{"compound": "ferroelectric Pca2_1 Hf0.5Zr0.5O2(111) film sandwiched between Ru(0001) electrodes under short-circuit conditions", "system": "6 cation planes thick, ordered alloy, hcp Ru strained to fit the film, abrupt single-domain model, polarization counted from cubic fluorite, polarized from bottom to top, with one added H atom just under cation plane 3 from the bottom (by its place in the cubic fluorite), one per 45 Å², neutral cell, planes counted from the interface that the polarization points away from", "method": "r2SCAN+rVV10", "remark": "not checked against measurements", "change in band position relative to the Fermi level in cation plane 1 on introducing the defect [eV]": -0.18, "change in band position relative to the Fermi level in cation plane 2 on introducing the defect [eV]": -0.47, "change in band position relative to the Fermi level in cation plane 3 on introducing the defect [eV]": -0.62, "change in band position relative to the Fermi level in cation plane 4 on introducing the defect [eV]": -0.42, "change in band position relative to the Fermi level in cation plane 5 on introducing the defect [eV]": -0.22, "change in band position relative to the Fermi level in cation plane 6 on introducing the defect [eV]": -0.04}
{"compound": "short-circuited TiN(111)/Hf0.5Zr0.5O2(001)/TiN(111) capacitor with a polar Pca2_1 film and Ti-terminated electrodes", "system": "8 cation planes thick, ordered alloy, rock-salt TiN strained to fit the film, abrupt single-domain model, polarization counted from cubic fluorite, polarized from bottom to top, with one O vacancy between cation planes 6 and 7 from the bottom, on a site that is fourfold in the bulk, one per 79 Å², neutral cell, planes counted from the interface that the polarization points away from", "method": "r2SCAN+rVV10", "remark": "not checked against measurements; the film became distorted at an interface", "change in band position relative to the Fermi level in cation plane 1 on introducing the defect [eV]": -0.01, "change in band position relative to the Fermi level in cation plane 2 on introducing the defect [eV]": -0.01, "change in band position relative to the Fermi level in cation plane 3 on introducing the defect [eV]": -0.01, "change in band position relative to the Fermi level in cation plane 4 on introducing the defect [eV]": 0.00, "change in band position relative to the Fermi level in cation plane 5 on introducing the defect [eV]": 0.00, "change in band position relative to the Fermi level in cation plane 6 on introducing the defect [eV]": 0.07}
{"compound": "ferroelectric Pca2_1 Hf0.5Zr0.5O2(001) film sandwiched between Mo(110) electrodes under short-circuit conditions", "system": "8 cation planes thick, ordered alloy, bcc Mo strained to fit the film, abrupt single-domain model, polarization counted from cubic fluorite, polarized from bottom to top, with one O moved from the film's outermost layer into the electrode at the top interface, one per 79 Å², neutral cell, planes counted from the interface that the polarization points away from", "method": "r2SCAN+rVV10", "remark": "not checked against measurements", "change in band position relative to the Fermi level in cation plane 1 on introducing the defect [eV]": 0.01, "change in band position relative to the Fermi level in cation plane 2 on introducing the defect [eV]": 0.04, "change in band position relative to the Fermi level in cation plane 3 on introducing the defect [eV]": 0.06, "change in band position relative to the Fermi level in cation plane 4 on introducing the defect [eV]": 0.08, "change in band position relative to the Fermi level in cation plane 5 on introducing the defect [eV]": 0.09, "change in band position relative to the Fermi level in cation plane 6 on introducing the defect [eV]": 0.09}